orthorhombic Sc3BO6 in #36 / r²SCAN / bulk modulus K 175 GPa
tetragonal CaSO4 in #141, (100) face / r²SCAN / surface energy per unit area 0.39 J/m^2